Relaxed structures from a DFT study of interstitial C near the interface of Al2O3 on 4H-SiC(0001)

They can include metastable forms and reference structures, such as a clean host or a free molecule. Learned potentials proposed many of the starting structures, and made any amorphous part.

A periodic cell (Al50C76H4O81Si75, charge +2), relaxed in r2SCAN:
286
Lattice="11.0974 0 0 -0.4268 11.0892 0 0.2194 0.2714 24.2736" pbc="T T T"
C 8.167 0.788 0.116
C 10.311 3.069 0.211
C 7.304 3.737 0.209
C 4.271 4.427 0.167
C 6.473 6.646 0.22
C 0.427 8.197 0.196
C 5.577 9.619 0.171
C 0.045 0.081 0.284
C 5.167 1.508 0.299
C 3.419 7.498 0.264
C 8.665 8.905 0.252
C 2.578 10.465 0.274
C 2.202 2.325 0.361
C 1.279 5.222 0.362
C 9.447 5.969 0.416
Si 4.73 6.177 0.75
Si 6.475 0.256 0.788
Si 8.594 2.511 0.78
Si 5.598 3.261 0.827
Si 1.691 7.003 0.844
Si 6.88 8.391 0.776
Si 8.987 10.675 0.84
Si 0.445 1.833 0.863
Si 7.719 5.439 0.89
Si 3.914 9.196 0.881
Si 0.862 9.887 0.865
Si 3.485 1.063 0.96
Si 2.627 4.044 0.983
Si 10.691 4.729 1.035
Si 9.902 7.689 0.969
C 6.459 0.29 2.715
C 8.589 2.515 2.72
C 5.594 3.263 2.74
C 4.727 6.218 2.696
C 6.895 8.432 2.703
C 9.01 10.663 2.742
C 3.47 1.055 2.805
C 0.477 1.803 2.76
C 2.607 4.018 2.834
C 7.722 5.463 2.781
C 1.74 6.958 2.758
C 9.869 7.699 2.829
C 3.883 9.196 2.76
C 0.904 9.922 2.76
C 10.705 4.734 2.871
Si 6.882 2.022 3.35
Si 5.176 7.94 3.339
Si 1.75 0.567 3.374
Si 9.858 1.297 3.376
Si 3.906 2.786 3.412
Si 0.9 3.508 3.439
Si 8.985 4.227 3.418
Si 6.008 4.989 3.371
Si 3.039 5.752 3.388
Si 0.049 6.47 3.432
Si 8.146 7.196 3.382
Si 2.18 8.685 3.375
Si 10.285 9.438 3.384
Si 7.306 10.156 3.359
Si 4.335 10.903 3.389
C 1.76 0.585 5.256
C 9.862 1.296 5.288
C 6.874 2.025 5.268
C 3.898 2.78 5.302
C 0.902 3.514 5.324
C 8.998 4.24 5.314
C 6.011 4.993 5.28
C 3.04 5.736 5.292
C 0.047 6.469 5.32
C 8.141 7.203 5.285
C 5.17 7.942 5.262
C 2.182 8.687 5.275
C 10.289 9.44 5.277
C 7.302 10.156 5.27
C 4.319 10.901 5.287
Si 0.912 9.959 5.828
Si 6.453 0.3 5.896
Si 3.468 1.054 5.892
Si 0.472 1.788 5.908
Si 8.57 2.515 5.914
Si 5.607 3.267 5.904
Si 2.614 4.008 5.917
Si 10.71 4.739 5.928
Si 7.718 5.478 5.908
Si 4.744 6.226 5.909
Si 1.765 6.957 5.887
Si 9.844 7.707 5.868
Si 6.869 8.439 5.902
Si 3.893 9.172 5.896
Si 9.002 10.658 5.9
C 0.924 9.982 7.692
C 6.443 0.291 7.792
C 3.469 1.056 7.785
C 0.478 1.787 7.806
C 8.567 2.513 7.815
C 5.609 3.27 7.801
C 2.612 4.009 7.814
C 10.71 4.739 7.83
C 7.728 5.487 7.802
C 4.735 6.222 7.814
C 1.756 6.954 7.806
C 9.848 7.711 7.775
C 6.868 8.434 7.806
C 3.883 9.167 7.81
C 9.004 10.649 7.808
Si 0.481 8.26 8.12
Si 8.136 0.781 8.435
Si 5.182 1.541 8.409
Si 2.193 2.276 8.424
Si 10.274 2.999 8.427
Si 7.306 3.77 8.449
Si 4.325 4.489 8.435
Si 1.323 5.215 8.447
Si 9.428 5.982 8.426
Si 6.447 6.707 8.439
Si 3.457 7.446 8.45
Si 8.568 8.925 8.441
Si 5.59 9.661 8.445
Si 2.622 10.429 8.394
Si 10.719 11.15 8.391
C 0.545 8.491 9.952
C 8.12 0.75 10.336
C 5.186 1.538 10.287
C 2.202 2.245 10.341
C 10.259 2.964 10.318
C 4.324 4.465 10.343
C 9.416 5.946 10.312
C 6.445 6.696 10.325
C 2.638 10.424 10.32
C 10.715 11.117 10.307
C 7.311 3.768 10.379
C 1.322 5.122 10.373
C 3.427 7.414 10.381
C 8.563 8.898 10.352
C 5.562 9.643 10.353
Si 0.475 1.773 10.9
Si 8.545 2.472 10.913
Si 5.613 3.242 10.947
C 0.342 7.646 10.867
Si 8.985 10.631 10.938
Si 6.402 0.278 10.983
Si 3.515 1.066 10.952
Si 2.648 3.929 10.975
Si 10.661 4.679 10.959
Si 7.709 5.503 11.046
Si 4.775 6.187 10.956
Si 6.812 8.415 11.008
Si 3.872 9.148 10.981
Si 0.975 10.079 10.988
Si 1.92 6.656 11.149
Si 9.569 7.575 11.166
H 0.515 1.697 12.372
H 4.761 6.17 12.444
O 10.524 4.695 12.537
O 0.923 9.543 12.52
O 6.188 0.333 12.61
O 3.624 1.111 12.622
O 8.444 2.401 12.57
O 5.595 3.159 12.614
O 2.776 3.953 12.65
O 6.814 8.31 12.608
O 3.757 9.249 12.623
O 9.071 10.704 12.566
O 7.898 5.763 12.65
O 1.972 6.697 12.764
O 9.594 7.859 12.768
Al 4.27 10.821 13.506
Al 3.973 2.846 13.606
Al 7.95 7.45 13.644
Al 9.384 4.081 13.727
Al 9.574 1.045 13.762
Al 6.906 2.338 13.764
Al 2.027 8.487 13.772
Al 10.08 9.418 13.812
Al 2.604 5.41 14.032
O 10.368 2.609 14.123
O 10.533 11.116 14.372
O 7.973 1.014 14.617
O 5.123 1.878 14.633
O 7.748 3.765 14.58
O 2.689 10.15 14.599
O 8.564 8.972 14.681
O 2.085 1.749 14.844
O 3.96 4.373 14.759
O 2.917 7.123 14.806
O 0.427 8.712 14.78
Al 1.126 11.132 14.925
O 1.274 4.577 14.994
Al 0.727 2.837 15.079
O 9.768 5.219 15.079
O 5.173 10.4 15.127
O 7.58 6.805 15.286
Al 7.919 5.116 15.766
Al 6.694 11.152 15.788
Al 0.133 5.511 16.022
Al 3.842 9.606 16.093
Al 4.755 1.397 16.283
Al 8.106 8.393 16.3
Al 4.466 4.412 16.455
O 10.967 2.4 16.622
Al 2.851 7.183 16.561
Al 0.369 8.618 16.643
O 0.586 10.73 16.624
O 0.986 6.898 16.671
O 6.266 4.375 16.755
O 2.304 8.911 16.848
O 6.419 1.383 16.888
O 4.527 8.016 16.887
O 7.346 10.016 16.947
O 3.48 11.128 17.008
O 4.075 2.794 17.158
O 9.695 8.467 17.154
O 8.895 5.067 17.334
O 3.267 5.538 17.29
Al 0.236 0.995 17.629
Al 6.864 2.936 17.721
O 0.354 4.704 17.661
Al 10.046 3.574 17.76
O 7.282 7.442 17.75
Al 1.924 10.473 17.857
O 8.547 2.627 18.106
Al 5.624 7.783 18.266
O 1.876 1.129 18.377
Al 1.887 5.177 18.44
Al 8.641 6.473 18.386
Al 3.303 2.142 18.612
O 0.576 9.077 18.607
O 9.661 11.203 18.556
Al 7.107 10.319 18.722
O 5.538 9.487 18.925
Al 9.894 9.095 18.994
O 10.685 2.554 19.187
O 2.397 3.576 19.227
Al 9.154 1.448 19.41
O 6.16 3.46 19.36
O 9.823 7.246 19.428
O 2.683 10.021 19.353
O 4.615 1.188 19.475
O 5.351 6.455 19.541
O 7.369 0.827 19.561
O 8.178 9.296 19.625
O 1.694 6.456 19.686
Al 4.296 10.471 19.693
O 8.13 5.503 19.78
Al 1.78 8.431 19.831
Al 6.468 5.115 19.962
Al 1.027 2.837 20.119
Al 5.927 2.047 20.464
O 3.392 8.153 20.589
Al 9.434 6.289 20.933
O 10.205 9.703 20.944
O 1.527 1.363 21.036
Al 4.411 6.904 21.085
O 9.627 1.175 21.199
O 0.657 4.187 21.167
Al 1.497 5.818 21.429
Al 8.515 9.184 21.415
Al 11.162 0.263 21.482
O 1.365 9.093 21.514
O 4.509 10.346 21.451
O 4.427 2.559 21.597
O 3.41 5.476 21.603
O 11.022 6.848 21.738
O 8.283 7.396 21.72
O 7.209 2.343 21.794
O 6.436 5.145 21.794
O 5.73 7.891 21.858
O 9.245 4.691 22.017
Al 3.022 9.338 22.038
O 7.274 10.371 21.964
Al 2.992 1.441 22.12
Al 8.267 0.95 22.378
Al 7.656 3.959 22.519
Al -0.007 8.526 22.519
Al 5.759 9.61 22.481
Al 3.939 4.068 22.605
Al 6.881 6.788 22.567
Al 10.836 4.193 22.723
O 2.743 10.96 23.029
O 0.383 0.358 23.135
O 3.508 8.025 23.107
O 9.367 9.155 23.114
O 2.6 2.822 23.162
O 1.219 5.244 23.21
H 5.368 1.774 23.479
H 9.718 6.286 23.602

A periodic cell (Al50C76H4O81Si75, net moment 2 μB), relaxed in r2SCAN:
286
Lattice="11.0974 0 0 -0.4268 11.0892 0 0.2194 0.2714 24.2736" pbc="T T T"
C 8.168 0.788 0.115
C 10.314 3.07 0.211
C 7.306 3.737 0.208
C 4.273 4.428 0.166
C 6.476 6.646 0.218
C 0.428 8.197 0.196
C 5.576 9.619 0.171
C 0.047 0.081 0.283
C 5.169 1.508 0.3
C 3.421 7.5 0.265
C 8.666 8.905 0.254
C 2.578 10.466 0.273
C 2.203 2.326 0.362
C 1.282 5.225 0.366
C 9.449 5.97 0.416
Si 6.476 0.256 0.795
Si 8.597 2.512 0.785
Si 5.6 3.261 0.833
Si 4.731 6.179 0.757
Si 6.881 8.392 0.783
Si 8.99 10.675 0.847
Si 0.447 1.833 0.87
Si 7.722 5.44 0.895
Si 1.693 7.006 0.854
Si 3.915 9.197 0.888
Si 0.863 9.888 0.871
Si 3.486 1.064 0.963
Si 2.628 4.045 0.989
Si 10.694 4.731 1.041
Si 9.904 7.69 0.977
C 6.462 0.29 2.716
C 8.593 2.515 2.719
C 5.597 3.263 2.739
C 4.729 6.219 2.695
C 6.898 8.433 2.703
C 9.014 10.663 2.743
C 3.472 1.056 2.804
C 0.48 1.804 2.76
C 2.61 4.019 2.833
C 7.725 5.464 2.78
C 1.742 6.96 2.759
C 9.872 7.7 2.829
C 3.884 9.197 2.761
C 0.907 9.923 2.76
C 10.708 4.736 2.871
Si 1.753 0.567 3.385
Si 9.862 1.297 3.386
Si 6.886 2.022 3.358
Si 3.908 2.786 3.42
Si 0.902 3.51 3.449
Si 8.989 4.229 3.426
Si 6.011 4.991 3.379
Si 3.041 5.753 3.399
Si 0.052 6.472 3.445
Si 8.15 7.197 3.394
Si 5.179 7.941 3.35
Si 2.181 8.685 3.391
Si 10.289 9.437 3.4
Si 7.31 10.156 3.37
Si 4.337 10.904 3.399
C 1.763 0.586 5.256
C 9.867 1.296 5.29
C 6.878 2.025 5.268
C 3.902 2.781 5.3
C 0.906 3.516 5.324
C 9.002 4.241 5.314
C 6.015 4.995 5.279
C 3.043 5.738 5.289
C 0.05 6.469 5.319
C 8.147 7.205 5.283
C 5.174 7.945 5.265
C 2.184 8.687 5.28
C 10.295 9.439 5.282
C 7.308 10.157 5.274
C 4.323 10.902 5.288
Si 6.457 0.299 5.907
Si 3.471 1.054 5.904
Si 0.479 1.791 5.922
Si 8.576 2.516 5.924
Si 5.61 3.269 5.91
Si 2.619 4.012 5.927
Si 10.714 4.745 5.944
Si 7.722 5.482 5.918
Si 4.745 6.228 5.92
Si 1.764 6.956 5.917
Si 9.852 7.705 5.901
Si 6.877 8.438 5.918
Si 3.892 9.172 5.913
Si 0.916 9.959 5.858
Si 9.012 10.656 5.918
C 0.932 9.994 7.698
C 6.449 0.291 7.794
C 3.478 1.059 7.785
C 0.483 1.795 7.807
C 8.572 2.513 7.814
C 5.615 3.272 7.797
C 2.618 4.008 7.812
C 10.713 4.744 7.833
C 7.731 5.488 7.8
C 4.737 6.227 7.814
C 1.753 6.947 7.799
C 9.86 7.705 7.775
C 6.88 8.435 7.812
C 3.885 9.168 7.814
C 9.013 10.649 7.815
Si 0.492 8.271 8.241
Si 8.145 0.779 8.441
Si 5.186 1.544 8.415
Si 2.2 2.278 8.434
Si 10.282 3.009 8.435
Si 4.328 4.494 8.437
Si 6.451 6.708 8.449
Si 2.622 10.432 8.421
Si 10.732 11.155 8.419
Si 7.313 3.774 8.451
Si 1.329 5.223 8.464
Si 9.432 5.994 8.45
Si 3.439 7.445 8.465
Si 8.596 8.915 8.465
Si 5.594 9.656 8.453
C 0.592 8.612 9.973
C 8.125 0.754 10.338
C 5.202 1.552 10.289
C 2.217 2.245 10.345
C 10.256 2.992 10.318
C 4.332 4.469 10.338
C 9.382 5.937 10.323
C 6.448 6.693 10.331
C 2.677 10.473 10.334
C 10.716 11.194 10.32
C 7.311 3.766 10.37
C 1.341 5.092 10.371
C 3.417 7.412 10.38
C 8.591 8.893 10.37
C 5.572 9.639 10.356
Si 0.474 1.806 10.905
Si 8.551 2.48 10.901
Si 5.627 3.25 10.924
Si 10.664 4.709 10.945
C 0.362 7.653 10.939
Si 0.974 10.08 10.942
Si 9.014 10.636 10.921
Si 6.408 0.276 10.976
Si 3.533 1.073 10.953
Si 2.649 3.931 10.961
Si 7.723 5.497 11.04
Si 4.763 6.201 10.951
Si 6.839 8.411 11.007
Si 3.859 9.148 10.959
Si 1.836 6.689 11.134
Si 9.692 7.572 11.169
H 0.518 1.761 12.38
H 4.764 6.162 12.44
O 10.543 4.696 12.533
O 6.185 0.319 12.608
O 3.654 1.134 12.635
O 8.441 2.412 12.567
O 5.624 3.172 12.599
O 2.801 3.939 12.643
O 6.786 8.287 12.611
O 3.746 9.23 12.615
O 0.953 9.689 12.551
O 9.063 10.711 12.559
O 7.894 5.704 12.669
O 2.026 6.658 12.765
O 9.539 7.85 12.798
Al 4.259 10.803 13.478
Al 4.031 2.871 13.558
Al 7.938 7.429 13.623
Al 9.551 1.055 13.749
Al 9.367 4.1 13.69
Al 2.047 8.482 13.692
Al 6.908 2.349 13.761
Al 10.023 9.425 13.778
Al 2.615 5.402 13.995
O 10.338 2.619 14.135
O 10.441 11.108 14.431
O 7.957 1.024 14.616
O 5.147 1.927 14.642
O 7.745 3.76 14.597
O 2.712 10.121 14.607
O 3.972 4.38 14.746
O 8.519 8.994 14.689
O 2.926 7.127 14.805
O 0.434 8.766 14.755
O 2.02 1.647 14.873
Al 1.071 11.021 14.85
O 1.291 4.537 14.988
Al 0.717 2.793 15.063
O 9.766 5.216 15.077
O 5.158 10.43 15.134
O 7.584 6.802 15.29
Al 7.935 5.115 15.753
Al 6.692 11.15 15.781
Al 0.15 5.487 15.987
Al 3.823 9.6 16.073
Al 4.744 1.373 16.256
Al 8.096 8.393 16.289
Al 4.454 4.396 16.439
Al 2.844 7.174 16.543
O 10.955 2.392 16.636
O 0.969 6.895 16.635
Al 0.362 8.619 16.608
O 0.576 10.664 16.611
O 6.245 4.373 16.766
O 6.401 1.368 16.898
O 4.529 8.015 16.882
O 2.302 8.89 16.869
O 7.336 10.018 16.956
O 3.475 11.114 17.025
O 4.056 2.774 17.14
O 9.688 8.461 17.154
O 8.88 5.058 17.337
O 3.258 5.53 17.287
Al 0.228 0.936 17.548
O 0.346 4.705 17.647
Al 6.849 2.93 17.701
Al 10.036 3.571 17.756
O 7.279 7.444 17.756
Al 1.917 10.45 17.851
O 8.53 2.614 18.081
Al 5.619 7.784 18.257
O 1.84 1.108 18.357
Al 1.878 5.165 18.427
Al 8.637 6.467 18.376
O 9.66 11.227 18.548
Al 3.275 2.116 18.581
O 0.569 9.064 18.62
Al 7.101 10.323 18.722
O 5.536 9.482 18.936
Al 9.892 9.077 18.984
O 10.623 2.628 19.242
O 2.38 3.556 19.211
Al 9.151 1.466 19.402
O 6.158 3.455 19.359
O 9.816 7.238 19.426
O 2.669 10.022 19.364
O 4.595 1.188 19.477
O 5.349 6.452 19.538
O 7.359 0.828 19.57
O 8.182 9.306 19.623
O 1.691 6.442 19.683
Al 4.287 10.472 19.684
O 8.126 5.503 19.78
Al 1.775 8.424 19.83
Al 6.465 5.109 19.954
Al 1.007 2.839 20.112
Al 5.922 2.042 20.455
O 3.388 8.144 20.587
Al 9.429 6.284 20.929
O 10.206 9.698 20.945
O 1.518 1.364 21.028
Al 4.414 6.9 21.08
O 9.618 1.161 21.198
O 0.675 4.185 21.181
Al 1.501 5.816 21.428
Al 8.516 9.187 21.414
O 4.508 10.338 21.445
Al 11.155 0.261 21.479
O 1.365 9.08 21.518
O 4.426 2.557 21.6
O 3.414 5.473 21.602
O 11.018 6.844 21.734
O 8.281 7.396 21.716
O 7.206 2.342 21.794
O 6.439 5.143 21.79
O 5.73 7.887 21.854
O 9.248 4.689 22.015
Al 3.021 9.336 22.036
O 7.27 10.365 21.965
Al 2.984 1.443 22.115
Al 8.262 0.947 22.379
Al 7.657 3.957 22.52
Al -0.008 8.522 22.524
Al 5.755 9.605 22.483
Al 3.939 4.065 22.609
Al 6.881 6.786 22.567
Al 10.841 4.199 22.728
O 2.742 10.962 23.023
O 0.385 0.36 23.132
O 3.514 8.029 23.106
O 9.366 9.153 23.113
O 2.597 2.823 23.16
O 1.223 5.254 23.213
H 5.371 1.773 23.479
H 9.719 6.288 23.602

A periodic cell (Al50C76H4O81Si75, net moment 2 μB), relaxed in r2SCAN:
286
Lattice="11.0974 0 0 -0.4268 11.0892 0 0.2194 0.2714 24.2736" pbc="T T T"
C 8.178 0.785 0.114
C 10.326 3.068 0.219
C 7.316 3.735 0.21
C 4.282 4.424 0.167
C 6.487 6.645 0.216
C 0.436 8.196 0.195
C 5.584 9.616 0.171
C 0.056 0.081 0.284
C 5.175 1.505 0.307
C 3.43 7.498 0.27
C 8.675 8.903 0.257
C 2.586 10.464 0.276
C 2.211 2.322 0.366
C 1.292 5.226 0.371
C 9.461 5.969 0.419
Si 6.485 0.254 0.795
Si 8.607 2.509 0.787
Si 5.609 3.258 0.835
Si 4.743 6.176 0.755
Si 6.89 8.39 0.783
Si 8.999 10.673 0.848
Si 0.457 1.829 0.879
Si 7.733 5.438 0.895
Si 1.702 7.005 0.858
Si 3.923 9.195 0.891
Si 0.871 9.887 0.873
Si 3.492 1.06 0.972
Si 2.637 4.041 0.99
Si 10.705 4.73 1.047
Si 9.914 7.69 0.979
C 6.472 0.288 2.718
C 8.604 2.514 2.722
C 5.607 3.26 2.742
C 4.744 6.216 2.693
C 6.908 8.432 2.707
C 9.025 10.662 2.749
C 3.476 1.05 2.816
C 0.493 1.798 2.775
C 2.621 4.012 2.834
C 7.739 5.464 2.781
C 1.754 6.959 2.765
C 9.883 7.701 2.834
C 3.893 9.196 2.765
C 0.914 9.919 2.767
C 10.72 4.734 2.877
Si 1.759 0.554 3.408
Si 9.872 1.296 3.392
Si 6.896 2.02 3.359
Si 3.918 2.78 3.425
Si 9.001 4.228 3.429
Si 6.027 4.987 3.379
Si 3.057 5.746 3.392
Si 0.062 6.472 3.45
Si 8.163 7.197 3.399
Si 5.189 7.94 3.35
Si 2.189 8.687 3.397
Si 10.3 9.436 3.41
Si 7.32 10.156 3.372
Si 4.347 10.902 3.404
Si 0.913 3.507 3.455
C 1.766 0.56 5.296
C 9.876 1.298 5.296
C 6.891 2.025 5.269
C 3.913 2.769 5.309
C 0.918 3.513 5.333
C 9.017 4.242 5.317
C 6.038 4.99 5.28
C 3.068 5.724 5.274
C 0.063 6.473 5.324
C 8.163 7.208 5.293
C 5.183 7.945 5.265
C 2.192 8.686 5.289
C 10.302 9.44 5.299
C 7.317 10.16 5.277
C 4.333 10.901 5.293
Si 6.466 0.302 5.909
Si 3.478 1.042 5.924
Si 0.486 1.787 5.936
Si 8.587 2.52 5.926
Si 5.624 3.265 5.912
Si 2.635 4.005 5.926
Si 10.726 4.75 5.947
Si 7.745 5.485 5.927
Si 4.767 6.22 5.907
Si 1.793 6.942 5.895
Si 9.867 7.713 5.919
Si 6.886 8.441 5.917
Si 3.9 9.176 5.915
Si 0.914 9.927 5.916
Si 9.018 10.662 5.927
C 1.815 6.913 7.748
C 6.454 0.3 7.796
C 3.474 1.039 7.809
C 0.488 1.793 7.819
C 8.582 2.527 7.815
C 5.63 3.27 7.8
C 2.638 3.995 7.813
C 10.727 4.761 7.837
C 7.765 5.499 7.816
C 4.776 6.216 7.794
C 9.876 7.728 7.803
C 6.883 8.445 7.808
C 3.887 9.178 7.814
C 0.909 9.925 7.801
C 9.012 10.667 7.823
Si 0.541 8.151 8.31
Si 8.144 0.801 8.447
Si 5.186 1.543 8.422
Si 2.206 2.273 8.444
Si 10.287 3.029 8.437
Si 4.348 4.493 8.431
Si 1.355 5.216 8.444
Si 6.478 6.714 8.444
Si 3.495 7.437 8.423
Si 5.593 9.668 8.448
Si 7.328 3.789 8.455
Si 9.464 6.029 8.483
Si 8.585 8.943 8.469
Si 2.598 10.412 8.469
Si 10.727 11.155 8.451
C 0.801 7.927 10.075
C 11.107 0.157 10.327
C 8.102 0.811 10.348
C 5.186 1.563 10.295
C 10.248 3.068 10.313
C 4.35 4.48 10.329
C 6.492 6.712 10.323
C 3.547 7.411 10.324
C 5.538 9.67 10.346
C 2.21 2.267 10.358
C 7.33 3.82 10.371
C 1.365 5.139 10.362
C 9.477 6.09 10.382
C 8.501 8.983 10.366
C 2.579 10.439 10.383
Si 0.447 1.872 10.902
Si 8.549 2.531 10.91
Si 5.639 3.269 10.925
Si 2.659 3.964 10.945
Si 4.822 6.198 10.94
Si 1.922 6.789 10.938
Si 3.837 9.154 10.937
Si 8.977 10.703 10.927
Si 6.389 0.293 10.98
Si 3.514 1.072 10.972
Si 10.695 4.784 10.968
Si 7.782 5.558 11.045
Si 6.792 8.443 10.998
C 0.189 8.603 11.121
Si 9.664 7.798 11.216
Si 0.888 10.266 11.238
H 0.455 1.863 12.374
H 4.775 6.165 12.43
O 6.162 0.273 12.605
O 3.691 1.167 12.646
O 8.427 2.454 12.574
O 5.622 3.192 12.598
O 2.796 3.989 12.627
O 10.563 4.714 12.552
O 1.911 6.848 12.605
O 6.711 8.283 12.6
O 3.694 9.19 12.599
O 9.057 10.752 12.574
O 7.89 5.714 12.683
O 1.051 10.557 12.812
O 9.441 7.903 12.855
Al 4.249 10.771 13.492
Al 4.026 2.869 13.556
Al 7.845 7.42 13.632
Al 9.348 4.133 13.686
Al 2.169 8.422 13.718
Al 9.501 1.101 13.785
Al 6.881 2.394 13.79
Al 2.567 5.369 13.939
Al 9.835 9.486 13.864
O 10.306 2.649 14.152
O 7.907 1.062 14.616
O 7.726 3.787 14.601
O 0.434 8.837 14.604
O 2.79 10.036 14.625
Al 1.005 10.971 14.603
O 10.25 11.117 14.608
O 5.153 1.961 14.655
O 3.934 4.365 14.734
O 2.913 7.034 14.737
O 8.341 9.033 14.71
O 1.967 1.607 14.822
O 1.258 4.53 14.949
Al 0.704 2.774 15.055
O 9.733 5.246 15.073
O 5.174 10.451 15.151
O 7.539 6.798 15.305
Al 7.916 5.12 15.765
Al 6.707 11.151 15.793
Al 0.128 5.487 15.957
Al 3.85 9.594 16.092
Al 4.751 1.351 16.251
Al 8.048 8.39 16.317
Al 4.43 4.368 16.425
O 0.938 6.925 16.514
Al 2.831 7.143 16.499
Al 0.362 8.654 16.517
O 0.607 10.597 16.536
O 10.967 2.395 16.645
O 6.219 4.364 16.767
O 4.542 7.979 16.845
O 2.319 8.847 16.849
O 6.397 1.363 16.91
O 7.321 10.022 16.985
O 3.488 11.097 17.041
O 4.03 2.749 17.126
O 9.687 8.482 17.099
O 8.858 5.042 17.341
O 3.228 5.514 17.264
Al 0.227 0.861 17.427
O 0.336 4.729 17.622
Al 6.847 2.925 17.698
Al 10.038 3.563 17.757
O 7.275 7.437 17.773
Al 1.909 10.419 17.818
O 8.529 2.594 18.051
O 1.809 1.066 18.311
Al 5.604 7.766 18.252
Al 1.871 5.135 18.425
Al 8.624 6.443 18.383
O 9.674 11.236 18.511
Al 3.242 2.072 18.555
O 0.569 9.055 18.603
Al 7.085 10.321 18.74
Al 9.894 9.07 18.946
O 5.523 9.462 18.937
O 2.357 3.523 19.19
O 10.578 2.687 19.282
O 2.67 9.995 19.336
Al 9.166 1.465 19.381
O 6.162 3.447 19.359
O 9.809 7.233 19.404
O 4.577 1.181 19.48
O 5.343 6.438 19.536
O 7.353 0.828 19.577
O 8.195 9.313 19.615
O 1.691 6.421 19.67
Al 4.275 10.466 19.673
O 8.124 5.493 19.791
Al 1.769 8.42 19.82
Al 6.462 5.097 19.959
Al 0.988 2.831 20.114
Al 5.922 2.032 20.451
O 3.373 8.124 20.595
Al 9.438 6.284 20.923
O 1.523 1.354 21.015
O 10.214 9.686 20.951
Al 4.415 6.892 21.081
O 9.624 1.137 21.186
O 0.697 4.176 21.196
Al 1.511 5.81 21.424
Al 8.524 9.187 21.407
O 4.505 10.325 21.436
Al 11.165 0.248 21.477
O 1.369 9.092 21.514
O 4.432 2.549 21.605
O 3.42 5.462 21.603
O 11.028 6.846 21.72
O 8.289 7.397 21.71
O 7.212 2.339 21.795
O 6.443 5.138 21.795
O 5.733 7.879 21.851
O 9.259 4.691 22.02
Al 3.023 9.328 22.037
O 7.27 10.358 21.962
Al 2.985 1.438 22.112
Al 8.269 0.941 22.37
Al 7.667 3.953 22.519
Al -0.005 8.524 22.515
Al 5.755 9.599 22.479
Al 3.946 4.056 22.611
Al 6.89 6.784 22.564
Al 10.853 4.198 22.734
O 2.752 10.959 23.027
O 0.396 0.373 23.132
O 3.522 8.027 23.111
O 9.37 9.153 23.116
O 2.601 2.815 23.163
O 1.227 5.264 23.218
H 5.371 1.769 23.487
H 9.734 6.287 23.606
